Calculated properties

KHgCrCl6 in No. 163 was studied in r2SCAN+U+rVV10, where its effective mass of electrons in the (001) plane equals 48 m_0. Within r²SCAN, V6MnGe in No. 200 is found to have a V 3d partial density of states at the Fermi level per eV per V atom of 0.75, a Mn 3d partial density of states at the Fermi level per eV per Mn atom of 0.90, a Ge 4s partial density of states at the Fermi level per eV per Ge atom of 0.016 and a Ge 4p partial density of states at the Fermi level per eV per Ge atom of 0.097. Ac4Cu3GaO12 in No. 229 was studied in r²SCAN, where its average net Bader charge per Cu atom equals 1.41 e, its average net Bader charge per Ga atom equals 1.99 e, its average net Bader charge per Ac atom equals 2.29 e and its average net Bader charge per O atom equals -1.28 e. Fe3PdP2 in No. 26 was studied in r²SCAN, where its average net Bader charge per Fe atom equals 0.45 e, its average net Bader charge per Pd atom equals -0.09 e and its average net Bader charge per P atom equals -0.63 e. Ca2InSi2 in No. 65 was studied in r²SCAN, where its In 5s PDOS per atom integrated over occupied states equals 1.5, its occupied In 5s band center relative to the Fermi level equals -5.18 eV, its In 5p PDOS per atom integrated over occupied states equals 2.5, its occupied In 5p band center relative to the Fermi level equals -2.01 eV, its Si 3p PDOS per atom integrated over occupied states equals 3.4 and its occupied Si 3p band center relative to the Fermi level equals -3.15 eV. Within r²SCAN, Zr2V3Fe in No. 194 is found to have a (ρλ)_max (worst transport axis) of 24.1 ×10⁻¹⁶ Ω m². Na3FeIn2O6 in C2/m was studied in r2SCAN+U, where its Fe 3d PDOS per atom integrated over occupied states equals 5.6, its occupied Fe 3d band center relative to the valence band maximum equals -5.59 eV, its In 5s PDOS per atom integrated over occupied states equals 0.6, its occupied In 5s band center relative to the valence band maximum equals -4.56 eV, its In 5p PDOS per atom integrated over occupied states equals 0.7 and its occupied In 5p band center relative to the valence band maximum equals -2.99 eV. CaZr4N5 in No. 71 was studied in r²SCAN, where its interband part of Im ε(ω) at a photon energy of 3 eV equals 1.6 and its interband part of Im ε(ω) at a photon energy of 5 eV equals 5.8.